Simulation summary

Calculations on the band of the torsion of OH bonded to Si (one mode per cell) at the reacting site after the step O-H* + O-Hf(OH)3* → (O)2Hf(OH)2* + H2O (earlier: HfCl4 binds at O-H and loses Cl as HCl, then H2O replaces the grafted group's Cl with OH, releasing HCl (three times)) on a-SiO2 surface at a coverage of 4.1 OH/nm² (cell area 1.5 nm²) with r2SCAN+rVV10 (remark: such values missed their lab check in r2SCAN+rVV10; one small patch, and a learned potential made the glass; the product may have lower forms) yield a harmonic wavenumber of 841 cm-1 and a harmonic wavenumber with deuterium substituted for hydrogen of 615 cm-1.
With r2SCAN meta-GGA, we obtain for an In atom (bonded to 6 O; 3.41 Å from the defect) at interstitial H (charge -1; as a hydroxyl; nearest metals In at 2.6 Å, In at 2.6 Å, In at 2.7 Å, In at 2.7 Å and In at 3.1 Å) in amorphous indium gallium oxide with an atomic In:Ga ratio of 3:1 (remark: such values missed their lab check, which had only other elements; a learned potential made the glass; metals trap two of the electrons, and in HSE06 such forms are almost never as stable as charge +1; includes a lasting rearrangement of the glass) a quadrupole coupling constant C_Q of ¹¹⁵In of 161 MHz and an asymmetry ηQ of the quadrupole coupling tensor of 0.78.